Formula & Symmetry & expt. & Method & Remark & Result \\
\hline
cubic Nb4Mn3NaO12 & Im-3 & - & r2SCAN & - & max. atomic moment 4.08 μ_B; μ0M 0.70 T; magnitude of the spin polarization at the Fermi level 18 %; energy by which FM order is favored over the best competing order 13 meV per magnetic atom \\
monoclinic Ni2RbO4 & P2_1/m & - & r2SCAN & - & max. atomic moment 0.81 μ_B; μ0M 0.13 T; energy by which FM order is favored over the best competing order 0.0 meV per magnetic atom \\
CdFeVO5 & C2/c & - & r2SCAN+U & - & max. atomic moment 3.96 μ_B; μ0M 0.00 T; energy by which FM order is favored over the best competing order -98 meV per magnetic atom \\
rhombohedral WVC2 & R3m & - & r2SCAN & the magnetic order is undecided & max. atomic moment 0.31 μ_B; μ0M 0.03 T; magnitude of the spin polarization at the Fermi level 23 %; energy by which FM order is favored over the best competing order 0.0 meV per magnetic atom \\
tetragonal VHfC & P4/nmm & - & r2SCAN & - & max. atomic moment 0.84 μ_B; μ0M 0.00 T; magnitude of the spin polarization at the Fermi level 0.0 %; energy by which FM order is favored over the best competing order -37 meV per magnetic atom \\
CaCu3O4 & Pm-3n & - & r2SCAN & - & max. atomic moment 0.51 μ_B; μ0M 0.00 T; energy by which FM order is favored over the best competing order -46 meV per magnetic atom \\
hexagonal MnNi2S3 & P6_3/mcm & - & r2SCAN & - & max. atomic moment 4.10 μ_B; μ0M 0.00 T; energy by which FM order is favored over the best competing order -131.9 meV per magnetic atom \\
Cu2NiSnS4 & I-4 & - & PBE & - & max. atomic moment 0.79 μ_B; μ0M 0.00 T; magnitude of the spin polarization at the Fermi level 0.0 %; energy by which FM order is favored over the best competing order -1 meV per magnetic atom \\
CrVO(PO4) & C2/c & - & r2SCAN+U & - & max. atomic moment 2.36 μ_B; μ0M 0.00 T; energy by which FM order is favored over the best competing order -175.4 meV per magnetic atom \\
Cs2MnO3 & Imma & - & r2SCAN+U & - & max. atomic moment 2.61 μ_B; μ0M 0.00 T; energy by which FM order is favored over the best competing order -72.9 meV per magnetic atom \\
orthorhombic ReCaO3 & Pnma & - & r2SCAN & - & max. atomic moment 1.23 μ_B; μ0M 0.00 T; energy by which FM order is favored over the best competing order -361 meV per magnetic atom \\
orthorhombic manganese diphosphide & Pnnm & - & PBE & - & max. atomic moment 0.98 μ_B; μ0M 0.29 T; magnitude of the spin polarization at the Fermi level 100 %; energy by which FM order is favored over the best competing order 19.3 meV per magnetic atom \\
monoclinic Ag11MnO2 & C2/m & - & r2SCAN & - & max. atomic moment 2.91 μ_B; μ0M 0.00 T; magnitude of the spin polarization at the Fermi level 0.0 %; energy by which FM order is favored over the best competing order -48 meV per magnetic atom \\
gamma′-Fe4N & Pm-3m & ordered moment 2.98 μB (γ' antiperovskite, for Fe, corner site Fe I), saturation magnetisation 1.75 T (293 K) & r2SCAN & - & max. atomic moment 3.12 μ_B; μ0M 2.33 T; magnitude of the spin polarization at the Fermi level 60 %; energy by which FM order is favored over the best competing order 113 meV per magnetic atom \\
Mn3FeSb4 & P63/mmc & - & r2SCAN & - & max. atomic moment 3.80 μ_B; μ0M 0.96 T; magnitude of the spin polarization at the Fermi level 33 %; energy by which FM order is favored over the best competing order 22 meV per magnetic atom \\
cubic UCsSe3 & Pm-3m & - & r2SCAN+rVV10 & - & max. atomic moment 1.34 μ_B; μ0M 0.00 T \\
Sm2Bi & I4/mmm & - & r2SCAN & 4f moments left out & max. atomic moment 0.24 μ_B; μ0M 0.09 T; magnitude of the spin polarization at the Fermi level 34 %; energy by which FM order is favored over the best competing order 9 meV per magnetic atom \\
monoclinic TcVLiO4 & Cm & - & r2SCAN+U & - & max. atomic moment 1.46 μ_B; μ0M 0.00 T; energy by which FM order is favored over the best competing order -134 meV per magnetic atom \\
orthorhombic MnCs2S2 & Ibam & - & r2SCAN+rVV10 & - & max. atomic moment 4.08 μ_B; μ0M 0.00 T; energy by which FM order is favored over the best competing order -161 meV per magnetic atom \\
monoclinic V2Sr3Na2F12 & C2/m & - & r2SCAN+U & - & max. atomic moment 2.24 μ_B; μ0M 0.00 T; energy by which FM order is favored over the best competing order -37 meV per magnetic atom \\
Ca2MnO2(OH)3 & P-1 & - & HSE06 & - & max. atomic moment 3.26 μ_B; μ0M 0.00 T; energy by which FM order is favored over the best competing order -51 meV per magnetic atom \\
orthorhombic Co2BaO4 & Cmce & - & r2SCAN+U & - & max. atomic moment 2.72 μ_B; μ0M 0.00 T; energy by which FM order is favored over the best competing order -221 meV per magnetic atom \\
tetragonal Mo2Ag3F20 & P4/m & - & r2SCAN+U & - & max. atomic moment 0.48 μ_B; μ0M 0.00 T; energy by which FM order is favored over the best competing order -13.8 meV per magnetic atom \\
Sc2ReIr & Fm-3m & - & r2SCAN & - & max. atomic moment 0.20 μ_B; μ0M 0.05 T; magnitude of the spin polarization at the Fermi level 7 %; energy by which FM order is favored over the best competing order 3 meV per magnetic atom \\